Relaxed structures from a DFT study of the etch step (*O)3SiCl + HF(g) + H2O(g) → (*O)2SiClF + *OH + H2O(g) (HF breaking the Si-O back bond, with H2O as the proton's relay) on α-cristobalite SiO2(101) with 4.9 Cl per nm²

They can include metastable forms, forms that only their symmetry keeps from distorting, and reference structures, such as a clean host or a free molecule. Many lattices were held, and may come from another functional. Learned potentials proposed many of the starting structures, and made any amorphous part.

A slab (8 Cl, 1 F, 11 H, 57 O and 32 Si atoms), relaxed in r2SCAN+rVV10 with the first 40 atoms held:
109
Lattice="12.8567 0 0 -2.0524 12.6918 0 0 0 22.5" pbc="T T F"
H 7.08 2.814 6
H 3.353 5.987 6
H -0.375 9.16 6
H 8.755 12.333 6
H 1.73 0.184 6.474
H 10.859 3.357 6.474
H 7.132 6.53 6.474
H 3.405 9.703 6.474
O 5.86 1.102 7.332
O 2.133 4.275 7.332
O 11.262 7.448 7.332
O 7.535 10.621 7.332
Si 6.589 2.542 7.355
Si 2.862 5.715 7.355
Si -0.866 8.888 7.355
Si 8.264 12.061 7.355
Si 2.254 0.295 7.843
O 9.267 0.518 7.774
Si 11.383 3.467 7.843
O 5.539 3.691 7.774
Si 7.656 6.64 7.843
O 1.812 6.864 7.774
Si 3.929 9.813 7.843
O 10.941 10.037 7.774
O 0 2.816 7.898
O 9.129 5.989 7.898
O 5.402 9.162 7.898
O 1.675 12.335 7.898
Si 5.232 0.017 8.345
O 2.383 1.84 8.29
Si 1.505 3.19 8.345
O 11.512 5.013 8.29
Si 10.634 6.363 8.345
O 7.785 8.186 8.29
Si 6.907 9.536 8.345
O 4.058 11.358 8.29
O 7.806 2.577 8.414
O 4.078 5.75 8.414
O 0.351 8.923 8.414
O 9.481 12.096 8.414
Si 9.103 1.721 8.842
Si 5.376 4.891 8.846
Si 1.649 8.064 8.843
Si 10.779 11.238 8.842
O 10.41 2.673 8.869
O 6.681 5.847 8.866
O 2.953 9.02 8.867
O -0.775 12.195 8.869
O 5.264 0.651 9.831
O 1.543 3.813 9.837
O 10.673 6.995 9.835
O 6.941 10.171 9.833
O 8.894 1.127 10.328
O 5.181 4.285 10.326
O 1.449 7.456 10.323
O 10.581 10.625 10.32
O 9.515 5.223 11.343
Si 10.195 6.688 11.346
Si 6.456 9.879 11.345
Si 4.796 0.369 11.35
O 0.375 2.091 11.409
Si 1.082 3.542 11.358
O 5.739 8.433 11.354
O 2.01 11.621 11.375
O 11.073 0.619 11.735
Si 9.582 1.243 11.783
O 3.753 1.511 11.812
O 7.344 3.796 11.76
Si 5.861 4.433 11.788
O 0.019 4.673 11.801
O 3.604 6.943 11.769
Si 2.131 7.604 11.782
O 9.126 7.802 11.817
O -0.117 10.114 11.773
Si -1.599 10.755 11.782
O 5.402 11.002 11.814
O 6.007 5.988 12.2
O 2.279 9.156 12.197
O -1.463 12.307 12.216
O 6.066 0.421 12.338
Si 12.547 0.944 12.299
O 9.705 2.78 12.27
Si 8.82 4.128 12.305
Si 5.088 7.303 12.299
O 7.722 9.931 12.347
Si 1.365 10.478 12.306
O 2.338 3.621 12.362
O 11.448 6.77 12.363
O 8.704 0.395 12.83
Si 3.609 2.745 12.85
O 4.922 3.671 12.844
Si -0.128 5.909 12.834
O 1.191 6.831 12.839
Si 8.988 9.056 12.831
O 10.321 9.963 12.824
Si 5.271 12.248 12.846
Cl 12.419 1.53 14.243
Cl 8.791 4.878 14.19
Cl 5.006 7.939 14.215
Cl 1.284 11.097 14.227
F 7.047 2.18 14.38
Cl 3.295 2.088 14.725
Cl -0.399 5.239 14.719
Cl 8.7 8.443 14.728
Cl 4.996 11.577 14.726
H 7.834 2.066 14.921
H 9.681 1.135 15.264
H 9.763 2.652 15.468
O 9.218 1.88 15.666

A slab (8 Cl, 1 F, 11 H, 57 O and 32 Si atoms), relaxed in r2SCAN+rVV10 with the first 40 atoms held:
109
Lattice="12.8567 0 0 -2.0524 12.6918 0 0 0 22.5" pbc="T T F"
H 7.08 2.814 6
H 3.353 5.987 6
H -0.375 9.16 6
H 8.755 12.333 6
H 1.73 0.184 6.474
H 10.859 3.357 6.474
H 7.132 6.53 6.474
H 3.405 9.703 6.474
O 5.86 1.102 7.332
O 2.133 4.275 7.332
O 11.262 7.448 7.332
O 7.535 10.621 7.332
Si 6.589 2.542 7.355
Si 2.862 5.715 7.355
Si -0.866 8.888 7.355
Si 8.264 12.061 7.355
Si 2.254 0.295 7.843
O 9.267 0.518 7.774
Si 11.383 3.467 7.843
O 5.539 3.691 7.774
Si 7.656 6.64 7.843
O 1.812 6.864 7.774
Si 3.929 9.813 7.843
O 10.941 10.037 7.774
O 0 2.816 7.898
O 9.129 5.989 7.898
O 5.402 9.162 7.898
O 1.675 12.335 7.898
Si 5.232 0.017 8.345
O 2.383 1.84 8.29
Si 1.505 3.19 8.345
O 11.512 5.013 8.29
Si 10.634 6.363 8.345
O 7.785 8.186 8.29
Si 6.907 9.536 8.345
O 4.058 11.358 8.29
O 7.806 2.577 8.414
O 4.078 5.75 8.414
O 0.351 8.923 8.414
O 9.481 12.096 8.414
Si 9.105 1.716 8.848
Si 5.375 4.89 8.837
Si 1.649 8.062 8.843
Si 10.769 11.235 8.837
O 10.397 2.689 8.859
O 6.677 5.848 8.865
O 2.95 9.025 8.868
O -0.778 12.187 8.869
O 1.58 3.895 9.796
O 10.717 7.045 9.811
O 5.276 0.604 9.859
O 6.882 10.132 9.86
O 8.98 1.115 10.344
O 5.2 4.239 10.304
O 1.492 7.425 10.318
O 10.491 10.605 10.296
O 11.452 0.937 11.269
O 9.538 5.314 11.295
Si 10.269 6.746 11.329
Si 4.743 0.383 11.368
Si 1.294 3.638 11.357
Si 6.539 9.983 11.435
O 1.869 11.686 11.416
O 0.896 2.093 11.503
O -0.141 10.009 11.528
Si 9.92 1.319 11.65
O 7.449 3.781 11.644
Si 5.979 4.447 11.705
O 5.76 8.593 11.689
Si -1.58 10.722 11.699
O 3.821 1.642 11.769
O 3.675 7.023 11.782
Si 2.175 7.621 11.772
O 9.223 7.858 11.835
O 0.123 4.631 11.854
O 5.626 11.219 11.931
O 6.119 6.028 11.991
Si -0.054 0.982 12.148
O 9.892 2.879 12.109
O 2.243 9.19 12.146
O -1.336 12.269 12.073
Si 8.919 4.142 12.195
Si 1.245 10.448 12.234
O 2.609 3.908 12.258
O 11.535 6.756 12.329
O 7.881 10.025 12.318
Si 5.16 7.271 12.369
O 5.929 0.316 12.464
Si 3.743 2.888 12.798
Si -0.053 5.903 12.841
O 1.265 6.829 12.843
Si 9.085 9.109 12.849
O 9.441 0.394 12.856
O 5.139 3.694 12.861
O 10.437 9.985 12.856
Si 4.854 11.928 13.153
H 9.518 0.793 13.76
Cl 12.449 1.43 14.091
Cl 8.784 4.77 14.132
Cl 0.797 10.966 14.143
Cl 3.998 10.457 14.243
F 7.562 0.031 14.353
Cl 5.103 7.335 14.391
Cl 3.298 2.236 14.652
Cl -0.365 5.27 14.731
Cl 8.727 8.476 14.727
H 9.744 2.575 15.135
O 9.541 1.638 15.247
H 8.621 1.611 15.532

A slab (8 Cl, 1 F, 11 H, 57 O and 32 Si atoms), relaxed in r2SCAN+rVV10 with the first 40 atoms held:
109
Lattice="12.8567 0 0 -2.0524 12.6918 0 0 0 22.5" pbc="T T F"
H 7.08 2.814 6
H 3.353 5.987 6
H -0.375 9.16 6
H 8.755 12.333 6
H 1.73 0.184 6.474
H 10.859 3.357 6.474
H 7.132 6.53 6.474
H 3.405 9.703 6.474
O 5.86 1.102 7.332
O 2.133 4.275 7.332
O 11.262 7.448 7.332
O 7.535 10.621 7.332
Si 6.589 2.542 7.355
Si 2.862 5.715 7.355
Si -0.866 8.888 7.355
Si 8.264 12.061 7.355
Si 2.254 0.295 7.843
O 9.267 0.518 7.774
Si 11.383 3.467 7.843
O 5.539 3.691 7.774
Si 7.656 6.64 7.843
O 1.812 6.864 7.774
Si 3.929 9.813 7.843
O 10.941 10.037 7.774
O 0 2.816 7.898
O 9.129 5.989 7.898
O 5.402 9.162 7.898
O 1.675 12.335 7.898
Si 5.232 0.017 8.345
O 2.383 1.84 8.29
Si 1.505 3.19 8.345
O 11.512 5.013 8.29
Si 10.634 6.363 8.345
O 7.785 8.186 8.29
Si 6.907 9.536 8.345
O 4.058 11.358 8.29
O 7.806 2.577 8.414
O 4.078 5.75 8.414
O 0.351 8.923 8.414
O 9.481 12.096 8.414
Si 9.102 1.72 8.842
Si 5.377 4.891 8.845
Si 1.65 8.065 8.842
Si 10.779 11.238 8.841
O 10.409 2.672 8.868
O 6.68 5.848 8.866
O 2.954 9.02 8.868
O -0.775 12.194 8.868
O 5.263 0.651 9.832
O 1.546 3.815 9.836
O 10.673 6.994 9.836
O 6.94 10.171 9.833
O 8.897 1.127 10.328
O 5.182 4.284 10.325
O 1.449 7.455 10.321
O 10.579 10.624 10.319
Si 4.792 0.365 11.349
O 9.513 5.221 11.347
Si 10.195 6.686 11.347
Si 6.458 9.875 11.345
O 0.367 2.088 11.396
Si 1.078 3.538 11.354
O 5.747 8.426 11.353
O 2.006 11.617 11.366
O 11.07 0.615 11.745
Si 9.58 1.242 11.785
O 3.748 1.503 11.815
O 7.343 3.794 11.763
Si 5.859 4.43 11.789
O 0.016 4.67 11.798
O 3.606 6.944 11.767
Si 2.132 7.602 11.78
O 9.128 7.802 11.819
O -0.119 10.109 11.768
Si -1.599 10.753 11.779
O 5.397 10.992 11.815
O 6.006 5.983 12.206
O 2.278 9.155 12.197
O -1.46 12.306 12.209
O 6.059 0.409 12.341
Si 12.549 0.942 12.296
O 9.703 2.778 12.275
Si 8.819 4.127 12.31
Si 5.09 7.301 12.3
O 7.724 9.932 12.347
Si 1.363 10.475 12.301
O 2.329 3.611 12.365
O 11.449 6.766 12.364
O 8.698 0.391 12.826
Si 3.604 2.74 12.85
O 4.916 3.667 12.839
Si -0.127 5.905 12.832
O 1.193 6.826 12.835
Si 8.989 9.057 12.832
O 10.322 9.964 12.824
Si 5.268 12.24 12.844
Cl 12.442 1.537 14.238
Cl 8.796 4.872 14.195
Cl 5.007 7.944 14.213
Cl 1.282 11.1 14.221
F 7.047 2.192 14.375
Cl 3.301 2.092 14.729
Cl -0.392 5.233 14.716
Cl 8.701 8.444 14.729
Cl 5.006 11.577 14.73
H 7.836 2.061 14.908
H 9.588 0.988 15.308
H 9.834 2.501 15.333
O 9.221 1.819 15.633

A slab (8 Cl, 1 F, 11 H, 57 O and 32 Si atoms), relaxed in r2SCAN+rVV10 with the first 40 atoms held:
109
Lattice="12.8567 0 0 -2.0524 12.6918 0 0 0 22.5" pbc="T T F"
H 7.08 2.814 6
H 3.353 5.987 6
H -0.375 9.16 6
H 8.755 12.333 6
H 1.73 0.184 6.474
H 10.859 3.357 6.474
H 7.132 6.53 6.474
H 3.405 9.703 6.474
O 5.86 1.102 7.332
O 2.133 4.275 7.332
O 11.262 7.448 7.332
O 7.535 10.621 7.332
Si 6.589 2.542 7.355
Si 2.862 5.715 7.355
Si -0.866 8.888 7.355
Si 8.264 12.061 7.355
Si 2.254 0.295 7.843
O 9.267 0.518 7.774
Si 11.383 3.467 7.843
O 5.539 3.691 7.774
Si 7.656 6.64 7.843
O 1.812 6.864 7.774
Si 3.929 9.813 7.843
O 10.941 10.037 7.774
O 0 2.816 7.898
O 9.129 5.989 7.898
O 5.402 9.162 7.898
O 1.675 12.335 7.898
Si 5.232 0.017 8.345
O 2.383 1.84 8.29
Si 1.505 3.19 8.345
O 11.512 5.013 8.29
Si 10.634 6.363 8.345
O 7.785 8.186 8.29
Si 6.907 9.536 8.345
O 4.058 11.358 8.29
O 7.806 2.577 8.414
O 4.078 5.75 8.414
O 0.351 8.923 8.414
O 9.481 12.096 8.414
Si 9.103 1.72 8.844
Si 5.377 4.89 8.847
Si 1.649 8.065 8.842
Si 10.778 11.238 8.842
O 10.41 2.672 8.866
O 6.68 5.848 8.867
O 2.953 9.021 8.868
O -0.774 12.194 8.868
O 5.266 0.646 9.837
O 1.54 3.826 9.831
O 10.67 6.996 9.835
O 6.935 10.168 9.834
O 8.899 1.123 10.325
O 5.183 4.282 10.33
O 1.448 7.455 10.321
O 10.581 10.624 10.319
Si 1.074 3.531 11.345
O 9.527 5.2 11.328
Si 10.195 6.67 11.344
O 5.754 8.4 11.342
Si 6.456 9.853 11.343
Si 4.803 0.343 11.351
O 0.404 2.065 11.38
O 2.018 11.597 11.364
O 11.09 0.617 11.717
Si 9.594 1.23 11.782
O 3.752 1.474 11.831
O 7.355 3.792 11.758
Si 5.875 4.419 11.789
O 0.009 4.644 11.818
O 3.604 6.935 11.765
Si 2.128 7.589 11.781
O 9.124 7.781 11.827
O -0.121 10.104 11.771
Si -1.604 10.749 11.782
O 5.377 10.951 11.825
O 5.996 5.967 12.227
O 2.271 9.139 12.214
O -1.459 12.296 12.224
Si 12.557 0.943 12.297
O 9.705 2.764 12.267
O 2.348 3.619 12.336
Si 8.834 4.118 12.317
Si 5.087 7.289 12.298
O 7.719 9.912 12.345
Si 1.36 10.463 12.299
O 6.065 0.39 12.352
O 11.453 6.756 12.356
O 8.723 0.336 12.791
Si 3.608 2.741 12.817
O 4.937 3.635 12.843
Si -0.133 5.891 12.84
O 1.196 6.803 12.831
Si 8.987 9.04 12.834
O 10.32 9.947 12.819
Si 5.288 12.22 12.829
Cl 12.438 1.575 14.214
Cl 8.821 4.909 14.171
Cl 5.002 7.945 14.209
Cl 1.278 11.111 14.218
F 7.29 2.206 14.256
Cl 3.227 2.118 14.718
Cl -0.396 5.248 14.731
Cl 8.699 8.446 14.736
Cl 5.012 11.546 14.725
H 6.864 2.062 15.112
H 5.147 1.841 16.121
H 6.133 0.7 16.383
O 6.062 1.664 16.382

A slab (8 Cl, 1 F, 11 H, 57 O and 32 Si atoms), relaxed in r2SCAN+rVV10 with the first 40 atoms held:
109
Lattice="12.8567 0 0 -2.0524 12.6918 0 0 0 22.5" pbc="T T F"
H 7.08 2.814 6
H 3.353 5.987 6
H -0.375 9.16 6
H 8.755 12.333 6
H 1.73 0.184 6.474
H 10.859 3.357 6.474
H 7.132 6.53 6.474
H 3.405 9.703 6.474
O 5.86 1.102 7.332
O 2.133 4.275 7.332
O 11.262 7.448 7.332
O 7.535 10.621 7.332
Si 6.589 2.542 7.355
Si 2.862 5.715 7.355
Si -0.866 8.888 7.355
Si 8.264 12.061 7.355
Si 2.254 0.295 7.843
O 9.267 0.518 7.774
Si 11.383 3.467 7.843
O 5.539 3.691 7.774
Si 7.656 6.64 7.843
O 1.812 6.864 7.774
Si 3.929 9.813 7.843
O 10.941 10.037 7.774
O 0 2.816 7.898
O 9.129 5.989 7.898
O 5.402 9.162 7.898
O 1.675 12.335 7.898
Si 5.232 0.017 8.345
O 2.383 1.84 8.29
Si 1.505 3.19 8.345
O 11.512 5.013 8.29
Si 10.634 6.363 8.345
O 7.785 8.186 8.29
Si 6.907 9.536 8.345
O 4.058 11.358 8.29
O 7.806 2.577 8.414
O 4.078 5.75 8.414
O 0.351 8.923 8.414
O 9.481 12.096 8.414
Si 9.103 1.719 8.842
Si 5.379 4.893 8.845
Si 1.65 8.065 8.842
Si 10.778 11.238 8.842
O 10.409 2.672 8.867
O 6.681 5.85 8.866
O 2.953 9.022 8.868
O -0.774 12.193 8.868
O 5.268 0.645 9.835
O 1.536 3.814 9.838
O 10.673 6.997 9.834
O 6.929 10.167 9.836
O 8.898 1.109 10.321
O 5.196 4.287 10.327
O 1.45 7.454 10.32
O 10.575 10.629 10.321
Si 4.752 0.381 11.339
Si 1.019 3.557 11.344
Si 10.165 6.731 11.342
Si 6.433 9.904 11.349
O 0.283 2.12 11.376
O 9.433 5.291 11.356
O 5.698 8.469 11.388
O 1.969 11.636 11.373
O 11.03 0.596 11.801
Si 9.563 1.275 11.784
O 3.698 1.53 11.757
O 7.32 3.793 11.839
Si 5.846 4.453 11.802
O -0.015 4.718 11.77
O 3.585 6.952 11.802
Si 2.114 7.615 11.785
O 9.122 7.885 11.775
O -0.148 10.123 11.796
Si -1.62 10.787 11.787
O 5.392 11.061 11.788
O 9.726 2.829 12.183
O 5.987 6.008 12.201
O 2.264 9.174 12.181
O -1.466 12.346 12.186
Si 12.517 0.966 12.311
Si 8.817 4.155 12.322
Si 5.067 7.323 12.334
Si 1.34 10.485 12.307
O 5.99 0.447 12.377
O 2.258 3.609 12.38
O 11.405 6.791 12.376
O 7.686 9.973 12.365
O 8.607 0.521 12.84
Si 3.555 2.755 12.804
O 4.87 3.67 12.815
Si -0.162 5.934 12.83
O 1.152 6.864 12.835
Si 8.965 9.103 12.83
O 10.284 10.031 12.841
Si 5.236 12.29 12.826
Cl 12.459 1.578 14.237
Cl 8.853 4.802 14.23
Cl 4.992 7.957 14.244
Cl 1.28 11.095 14.235
Cl 3.317 2.038 14.686
Cl -0.402 5.241 14.705
Cl 8.684 8.425 14.702
Cl 4.964 11.621 14.716
O 6.649 2.397 14.926
H 5.859 1.841 14.966
H 6.151 3.942 15.237
F 5.818 4.819 15.384
H 7.27 2.009 15.552

A slab (8 Cl, 1 F, 11 H, 57 O and 32 Si atoms), relaxed in r2SCAN+rVV10 with the first 40 atoms held:
109
Lattice="12.8567 0 0 -2.0524 12.6918 0 0 0 22.5" pbc="T T F"
H 7.08 2.814 6
H 3.353 5.987 6
H -0.375 9.16 6
H 8.755 12.333 6
H 1.73 0.184 6.474
H 10.859 3.357 6.474
H 7.132 6.53 6.474
H 3.405 9.703 6.474
O 5.86 1.102 7.332
O 2.133 4.275 7.332
O 11.262 7.448 7.332
O 7.535 10.621 7.332
Si 6.589 2.542 7.355
Si 2.862 5.715 7.355
Si -0.866 8.888 7.355
Si 8.264 12.061 7.355
Si 2.254 0.295 7.843
O 9.267 0.518 7.774
Si 11.383 3.467 7.843
O 5.539 3.691 7.774
Si 7.656 6.64 7.843
O 1.812 6.864 7.774
Si 3.929 9.813 7.843
O 10.941 10.037 7.774
O 0 2.816 7.898
O 9.129 5.989 7.898
O 5.402 9.162 7.898
O 1.675 12.335 7.898
Si 5.232 0.017 8.345
O 2.383 1.84 8.29
Si 1.505 3.19 8.345
O 11.512 5.013 8.29
Si 10.634 6.363 8.345
O 7.785 8.186 8.29
Si 6.907 9.536 8.345
O 4.058 11.358 8.29
O 7.806 2.577 8.414
O 4.078 5.75 8.414
O 0.351 8.923 8.414
O 9.481 12.096 8.414
Si 9.103 1.721 8.841
Si 5.377 4.891 8.846
Si 1.649 8.064 8.842
Si 10.779 11.238 8.842
O 10.41 2.672 8.868
O 6.68 5.848 8.866
O 2.953 9.02 8.868
O -0.775 12.195 8.869
O 5.264 0.649 9.832
O 1.544 3.815 9.836
O 10.671 6.991 9.837
O 6.938 10.171 9.833
O 8.897 1.125 10.326
O 5.185 4.284 10.327
O 1.447 7.452 10.32
O 10.581 10.627 10.321
Si 4.789 0.363 11.348
Si 10.197 6.683 11.349
O 5.748 8.418 11.349
Si 6.455 9.868 11.344
O 0.373 2.088 11.4
Si 1.08 3.54 11.356
O 9.521 5.216 11.355
O 2.002 11.616 11.365
O 11.074 0.614 11.74
Si 9.582 1.238 11.782
O 3.747 1.502 11.812
O 7.349 3.796 11.762
Si 5.864 4.427 11.791
O 0.018 4.67 11.803
O 3.605 6.94 11.762
Si 2.132 7.599 11.777
O 9.128 7.8 11.82
O -0.121 10.108 11.776
Si -1.6 10.754 11.783
O 5.388 10.978 11.819
O 6.004 5.98 12.213
O 2.28 9.153 12.19
O -1.46 12.306 12.219
O 6.056 0.404 12.341
Si 12.549 0.944 12.297
O 9.703 2.771 12.278
Si 8.823 4.124 12.322
Si 5.087 7.296 12.298
O 7.72 9.927 12.348
Si 1.364 10.472 12.301
O 2.335 3.614 12.363
O 11.454 6.771 12.362
O 8.701 0.376 12.815
Si 3.606 2.739 12.848
O 4.922 3.659 12.839
Si -0.126 5.907 12.836
O 1.196 6.827 12.836
Si 8.987 9.054 12.833
O 10.318 9.965 12.825
Si 5.267 12.234 12.836
Cl 12.432 1.547 14.238
Cl 8.806 4.862 14.204
Cl 4.997 7.947 14.21
Cl 1.294 11.093 14.223
F 7.085 2.219 14.35
Cl 3.295 2.085 14.725
Cl -0.391 5.243 14.72
Cl 8.698 8.443 14.73
Cl 5.016 11.588 14.734
H 7.856 2.048 14.899
H 9.948 2.062 15.284
H 9.283 0.691 15.437
O 9.174 1.624 15.66

A slab (8 Cl, 1 F, 9 H, 56 O and 32 Si atoms), relaxed in r2SCAN+rVV10 with the first 40 atoms held:
106
Lattice="12.8567 0 0 -2.0524 12.6918 0 0 0 22.5" pbc="T T F"
H 7.08 2.814 6
H 3.353 5.987 6
H -0.375 9.16 6
H 8.755 12.333 6
H 1.73 0.184 6.474
H 10.859 3.357 6.474
H 7.132 6.53 6.474
H 3.405 9.703 6.474
O 5.86 1.102 7.332
O 2.133 4.275 7.332
O 11.262 7.448 7.332
O 7.535 10.621 7.332
Si 6.589 2.542 7.355
Si 2.862 5.715 7.355
Si -0.866 8.888 7.355
Si 8.264 12.061 7.355
Si 2.254 0.295 7.843
O 9.267 0.518 7.774
Si 11.383 3.467 7.843
O 5.539 3.691 7.774
Si 7.656 6.64 7.843
O 1.812 6.864 7.774
Si 3.929 9.813 7.843
O 10.941 10.037 7.774
O 0 2.816 7.898
O 9.129 5.989 7.898
O 5.402 9.162 7.898
O 1.675 12.335 7.898
Si 5.232 0.017 8.345
O 2.383 1.84 8.29
Si 1.505 3.19 8.345
O 11.512 5.013 8.29
Si 10.634 6.363 8.345
O 7.785 8.186 8.29
Si 6.907 9.536 8.345
O 4.058 11.358 8.29
O 7.806 2.577 8.414
O 4.078 5.75 8.414
O 0.351 8.923 8.414
O 9.481 12.096 8.414
Si 9.109 1.72 8.841
O 10.384 2.707 8.848
Si 5.376 4.891 8.839
Si 1.648 8.063 8.849
Si 10.769 11.236 8.836
O 6.677 5.85 8.863
O 2.951 9.024 8.868
O -0.776 12.187 8.872
O 1.567 3.867 9.811
O 10.67 6.965 9.846
O 6.942 10.172 9.843
O 5.274 0.607 9.852
O 9.043 1.107 10.336
O 5.205 4.258 10.313
O 1.466 7.465 10.339
O 10.48 10.607 10.29
O 11.607 1.378 11.138
Si 4.788 0.426 11.379
Si 1.394 3.637 11.393
O 9.798 5.062 11.434
Si 10.322 6.59 11.377
Si 6.544 9.934 11.39
O 5.65 8.597 11.46
O 1.924 11.731 11.51
Si 10.051 1.268 11.597
O 7.493 3.873 11.57
O -0.15 10.129 11.561
O 1.14 2.069 11.653
Si 6.015 4.494 11.695
Si -1.645 10.731 11.719
O 3.903 1.697 11.792
O 3.642 7.021 11.764
Si 2.157 7.647 11.794
O 0.201 4.583 11.933
O 9.207 7.62 11.925
O 5.662 11.175 11.936
O 6.109 6.078 11.984
O -1.543 12.279 12.149
Si -0.026 1.098 12.168
O 2.739 4 12.214
O 2.224 9.216 12.197
Si 8.915 4.034 12.313
O 11.626 6.748 12.309
Si 5.134 7.323 12.286
Si 1.242 10.495 12.286
O 6.04 0.397 12.405
O 9.627 2.6 12.409
O 7.818 9.775 12.35
O 8.041 12.632 12.51
Si 3.823 2.952 12.807
O 10.401 9.854 12.795
O 5.235 3.727 12.883
Si -0.002 5.881 12.885
O 1.3 6.828 12.884
Si 9.081 8.931 12.865
Si 4.954 12.018 13.095
H 7.623 12.649 13.376
F 8.008 0.193 13.975
Cl 12.381 1.595 14.086
Cl 8.662 4.754 14.185
Cl 0.799 10.982 14.203
Cl 5.147 7.615 14.286
Cl 4.077 10.834 14.453
Cl 3.323 2.325 14.655
Cl -0.372 5.298 14.776
Cl 8.815 8.405 14.792
